With PBEsol, we obtain for rhombohedral Ga₅AlN₆ (R3, No. 146) (ε_biax = -2.4% in the (0001) plane, all other strains zero) a calculated band gap of 2.48 eV. Calculations on tetragonal Cs₂K₃NaO₂Te (P-4m2, No. 115) with PBEsol yield a calculated band gap of 0.21 eV. With PBE, we obtain for fluorite-type SnO2 (Fm-3m) a calculated band gap of 0.25 eV. When SnO2 (phase not stated) is measured, the band gap is 3.6 eV (macroscopic bulk). Calculations on orthorhombic tantalum pentoxide (Pmm2, No. 25) (+4.5% shear, axes [100] and [001]) with HSE06@PBE yield a calculated band gap of 3.87 eV. Experiment gives Ta2O5 (phase not stated) a band gap of 4.0 eV (n-type). With PBE0@PBE, we obtain for Ga3Al3NP5 (Cm) (+3% uniaxial strain along [010]) a calculated band gap of 1.22 eV. With LDA, we obtain for Li2In (Cmcm) a calculated band gap of 0.00 eV. Calculations on ZrTi2Hf2N5 (R3m) with LAK yield a calculated band gap of 0.00 eV. With MS2, we obtain for tetragonal CoNiCu₂ (P4mm, No. 99) a calculated band gap of 0.00 eV. Calculations on hexagonal Ru₂Ga (P6₃/mmc, No. 194) (lattice fixed to that of Ni₂Ga) with PBEsol yield a calculated band gap of 0.00 eV. Calculations on cubic cesium antimonide (Fm-3m, No. 225) with r2SCAN yield a calculated band gap of 1.25 eV. In experiments on it, the band gap is 1.6 eV (DO3). Calculations on cubic Zr₃SiO₈ (P-43m, No. 215) (+3.6% [110] uniaxial strain) with r2SCAN yield a calculated band gap of 4.09 eV. With PBE+D3(BJ), we obtain for monoclinic SbVF₈ (C2/m, No. 12) (lattice fixed to that of SbTaF₈) a calculated band gap of 0.00 eV.